{"formula": "ScCuSe2", "sg": "C2/m", "xc": "SCAN0", "computed band gap [eV]": 2.42}
{"formula": "MgCd3SeS3", "sg": "Amm2", "xc": "hybrid DFT (HSE06)", "computed band gap [eV]": 2.15}
{"formula": "MgZn2S3", "sg": "P63mc", "xc": "DFT-LDA", "computed band gap [eV]": 2.22}
{"formula": "Sr2PoS", "sg": "P4/mmm", "xc": "B3PW91", "computed band gap [eV]": 3.00}
{"formula": "MgIn2SnO6", "sg": "P-3m1", "xc": "rVV10", "computed band gap [eV]": 0.00}
{"formula": "InGa4P3As2", "sg": "Imm2", "case": "with the lattice vectors of InAl4P3As2", "xc": "r²SCAN+D4", "computed band gap [eV]": 1.41}
{"formula": "Ta2V2AlSn", "sg": "C2/m", "xc": "PBEsol+DMFT", "computed band gap [eV]": 0.00}
{"formula": "gadolinium disilicate", "sg": "C2/m", "xc": "DD-r²SCANH", "computed band gap [eV]": 7.72}
{"formula": "Ti3MnFe2", "sg": "P4/mmm", "xc": "SCAN", "computed band gap [eV]": 0.00}
{"formula": "Ta2Pd", "sg": "P4/nmm", "case": "pressurized to 2 GPa", "xc": "hybrid DFT (HSE06)", "computed band gap [eV]": 0.00}
{"formula": "delafossite copper indium oxide", "xc": "DFT (r2SCAN)", "computed band gap [eV]": 0.68}
{"formula": "Fe2CoNiPd4P4", "sg": "I-42m", "xc": "hybrid DFT (HSE06)", "computed band gap [eV]": 0.00}
{"formula": "HfNb2Mo3", "sg": "Cmmm", "case": "with the lattice vectors of TaNb2Mo3", "xc": "r²SCAN+D3(BJ)+SOC", "computed band gap [eV]": 0.00}
{"formula": "Si5C3", "sg": "R3m", "case": "ε_[0001] = -2%, uniaxial", "xc": "DFT (r2SCAN)", "computed band gap [eV]": 0.00}
{"formula": "Al2O3", "sg": "Cmc21", "xc": "DD-r²SCANH", "computed band gap [eV]": 8.43, "measured": "Al2O3 (α, R-3c): band gap 8.8 eV (300 K)"}
{"formula": "BiSBr", "sg": "P21/m", "xc": "DFT-LDA", "computed band gap [eV]": 1.14, "measured": "BiSBr (SbSI type, Pnma): band gap 1.88 eV"}
{"formula": "quartz (silicon dioxide)", "sg": "P3221", "case": "ε_[0001] = +1%, uniaxial", "xc": "GAM", "computed band gap [eV]": 5.75, "measured": "unstrained SiO2 (quartz, P3121): band gap 9.0 eV (approximate)"}
{"formula": "baddeleyite-type titania", "xc": "hybrid DFT (HSE06)", "computed band gap [eV]": 3.83, "measured": "TiO2 (TiO2(B)): band gap 3.0 eV (n-type)"}
{"formula": "Cd2GeS4", "sg": "I-42m", "xc": "DFT (r2SCAN)", "computed band gap [eV]": 2.40}
{"formula": "CsLiCu2Br4", "sg": "I222", "xc": "r²SCAN+D3(BJ)", "computed band gap [eV]": 2.62}
{"formula": "SrCaMgTeO6", "sg": "Cm", "xc": "DD-RSH-CAM", "computed band gap [eV]": 6.60}
{"formula": "CaN2Cl2", "sg": "C2/m", "case": "(001) plane strained biaxially by +0.8%", "xc": "GW (G0W0 from PBEsol)", "computed band gap [eV]": 9.46}
{"formula": "Au2N2C2SO", "sg": "Pm", "case": "(001) plane strained biaxially by +1%", "xc": "r²SCAN+D4", "computed band gap [eV]": 2.15}
{"formula": "ordered GeS0.5Se1.5", "sg": "P-1", "case": "with the lattice vectors of Hf2SSe3", "xc": "hybrid DFT (HSE06)", "computed band gap [eV]": 0.50}